Computed values

Within a mean-field microkinetic model on r2SCAN+rVV10//rev-vdW-DF2 (worse than guessing on published processes), thermal ALD of TiSi2 on Si/Ti-terminated C54-TiSi2(131) (axes a < b < c) from TiF4, then SiH4, then H2 (doses: 10 Pa for 2 s then 100 Pa for 10 s then 100 Pa for 10 s, with 5 s purges) (remark: this model missed its lab check; some by-products' volatility is assumed; saturation is unsure, as dense layers rebuild the surface; no growth of TiSi2; that may be false, as this functional puts deposition too far uphill; the outcome rests on a by-product's vapour pressure, which is very unsure) is found to have a net GPC (Si, 400 °C) of 0.021 atoms/nm² and a net GPC (Ti, 400 °C) of 0.010 atoms/nm². thermal ALD of ZrSi2 on Si-terminated ZrSi2(021) (axes c < a < b) from ZrCp2Cl2, then SiH3N(CH3)2 (doses: 10 Pa for 2 s then 100 Pa for 10 s, with 5 s purges) was studied in a mean-field microkinetic model on rev-vdW-DF2 (worse than guessing on published processes) (remark: this model missed its lab check; the model has no sink for the precursor's carbon, so any that stays limits growth; no growth of ZrSi2, with solid Si3N4 favoured; that may be false, as this functional puts deposition too far uphill), where its net GPC (Si, 100 °C) equals 0.00 atoms/nm², its net GPC (Zr, 100 °C) equals 0.00 atoms/nm², its net GPC (Si, 200 °C) equals 0.00 atoms/nm², its net GPC (Zr, 200 °C) equals 0.00 atoms/nm², its net GPC (Si, 300 °C) equals 0.00 atoms/nm² and its net GPC (Zr, 300 °C) equals 0.00 atoms/nm².